DFT results

crystal & case & method & remark & result \\
\hline
amorphous InGaZnO4 & In atom (bonded to 5 O; 2.52 Å from the defect) at an O vacancy holding one H (charge +1; as H on metal; the missing O was bonded to 3 In and 1 Zn; nearest metals Zn at 2.1 Å, In at 2.1 Å, In at 2.6 Å, In at 2.8 Å and Ga at 3.0 Å) & LAK on r2SCAN geometries & such values missed their lab check, which had only other elements; a learned potential made the glass; the structure isn't a minimum in HSE06 & quadrupole coupling C_Q of ¹¹⁵In -312 MHz \\
a-InGaZnO (In:Ga:Zn = 2:1:1) & In atom (bonded to 5 O; 2.66 Å from the defect) at interstitial H (charge -1; as a hydroxyl; nearest metals In at 2.5 Å, In at 2.7 Å, Zn at 2.7 Å, In at 2.8 Å and Ga at 3.0 Å) & HSE06 on r2SCAN geometries & such values missed their lab check, which had only other elements; a learned potential made the glass; metals trap two of the electrons, and in HSE06 such forms are almost never as stable as charge +1; includes a lasting rearrangement of the glass; the sign means little, as η is near 1 & quadrupole coupling C_Q of ¹¹⁵In 200 MHz \\
In2O3 in the amorphous state & In atom (bonded to 6 O and 1 H; to 7 O without the defect; 2.03 Å from the defect) at interstitial H (charge -1; as H on metal; nearest metals In at 1.9 Å, In at 2.0 Å, In at 2.8 Å, In at 2.8 Å and In at 3.3 Å) & HSE06 on r2SCAN geometries & such values missed their lab check, which had only other elements; a learned potential made the glass; usually not the lowest form at this charge & quadrupole coupling C_Q of ¹¹⁵In -135 MHz \\
a-InGaZnO (In:Ga:Zn = 3:1:2) & In atom (with a share of the trapped electrons; neighbours O at 2.16, 2.23, 2.24, 2.31 and 2.34 Å; nearest metal In at 2.96 Å; 2.6 Å from the defect) at interstitial H (charge -1; as a hydroxyl; nearest metals Zn at 2.4 Å, Zn at 2.4 Å, In at 2.6 Å, In at 2.7 Å and In at 2.9 Å) & HSE06 on r2SCAN geometries & such values missed their lab check, which had only other elements; a learned potential made the glass; the structure isn't a minimum in HSE06; it may ionize in a larger cell; metals trap two of the electrons, and in HSE06 such forms are almost never as stable as charge +1; includes a lasting rearrangement of the glass & quadrupole coupling C_Q of ¹¹⁵In -98 MHz; field-gradient asymmetry η 0.88 \\